Simulation summary

| crystal | system | functional | remark | result |
|---|---|---|---|---|
| Br-adsorbed Si(111) (θ = 10.4 Br/nm², clean starting surface: 2×2 with adatoms and rest atoms) | removal of one surface atom as SiBr3(g), lateral cell area of 1.53 nm² | rev-vdW-DF2//r2SCAN+rVV10 | not checked against measurements; a rebuilt layer, which a real surface needn't reach; an upper bound | energy required for removal at the least strongly held site found, any ligands being taken from the surface 1.97 eV |
| rupture of the Si–F bond on acid (H₃O⁺) hydrolysis of Si(OH)₃-F in water | 1 M etchant, 6 more waters treated explicitly, associative channel | ωB97M-V/C-PCM//B3LYP-D4 | this method missed its lab check; the change with temperature is unreliable; probably too high, as the hydronium must stay beside the bond | log10 of the Eyring rate constant per bond (s⁻¹) at 80 °C and 1 M etchant -2.1; log10 of the Eyring rate constant per bond (s⁻¹) at 160 °C and 1 M etchant -1.4 |
| hydrogenated amorphous silicon carbonitride (SiCN:H) with 21% H (modelled as Si46N32C26H28) | reaction Si-C + H2 → Si-H + H-C of one molecule with one Si-C bond, at one 1.91 Å bond picked as typical, with the attacked Si bonded to 2 N and 2 C, and the leaving C to 1 H and 3 Si at angles of 97°, 112° and 127° to the bond | rev-vdW-DF2 on r2SCAN+rVV10 geometries | not checked against measurements; the glass is a bond-switching model; this glass's gap and easiest reactions may be those of defects | energy of the unreacted molecule adjacent to the bond vs. the isolated molecule and guest-free glass -0.07 eV |
| amorphous Al2O3 on amorphous In3GaZn2O8 | O atom (bonded to 1 Zn at 1.95 Å and 2 In at 2.07 Å; 5.7 Å from the defect's centre; 6.8 Å into the amorphous In3GaZn2O8 from the interface) at an O vacancy (charge 0; 6.8 Å into the amorphous In3GaZn2O8 from the interface) in a stack | r2SCAN ΔSCF on HSE06 geometries | atoms' shifts narrowly missed their lab check; one small model of the interface; includes a wider rearrangement of the stack; atoms move off their sites | EB − ⟨EB⟩ for O 1s (average taken inside the amorphous In₃GaZn₂O₈ without the defect) -1.25 eV |
| CuInP₂S₆-type monolayer of CuInP₂Se₆ | +4% equibiaxial strain, geometry optimization from a polar initial guess, dipole moment upward | r2SCAN+rVV10 | not checked against measurements | in-plane lattice parameter a 6.672 Å; thickness t between the top and bottom planes of atoms 3.46 Å; out-of-plane 2D polarisation (positive upwards) 3.33 pC/m; electric potential of the vacuum above relative to the vacuum below 0.376 V; average in-plane 2D stress σ_2D, tensile positive 2.69 N/m |
| amorphous GaZnO_x (Ga/Zn = 2/1) | Ga atom (bonded to 4 O; 3.95 Å from the defect) at interstitial H (charge -1; as a hydroxyl; nearest metals Ga at 2.5 Å, Zn at 2.5 Å, Ga at 2.5 Å, Ga at 2.7 Å and Ga at 2.8 Å) | HSE06 on r2SCAN geometries | such values missed their lab check; a learned potential made the glass; metals trap two of the electrons | ⁷¹Ga quadrupolar coupling constant C_Q 12.2 MHz |
| amorphous InZnO_x (In/Zn = 1/5) | O atom (bonded to 1 In and 3 Zn; 3.56 Å from the defect) at an O vacancy (charge +2; the missing O was bonded to 3 In and 1 Zn; nearest metals In at 2.3 Å, In at 2.4 Å, In at 2.7 Å, Zn at 2.8 Å and Zn at 3.2 Å) | LAK on r2SCAN geometries | such values missed their lab check; a learned potential made the glass; the sign means little, as η is near 1 | ¹⁷O NMR quadrupolar coupling parameter C_Q -2.33 MHz |
| amorphous phase of GeSe | one H2 molecule, lowest-energy solute site in one amorphous cell, centred 2.36 Å from the nearest atom of the solute-free host, minimum solute–host separation r(H–Se) = 2.84 Å | rev-vdW-DF2 on r2SCAN+rVV10 geometries | not checked against measurements; a learned potential made the glass; bonds of the glass change | solution energy E_sol (gas-phase reference, negative = bound) 0.19 eV |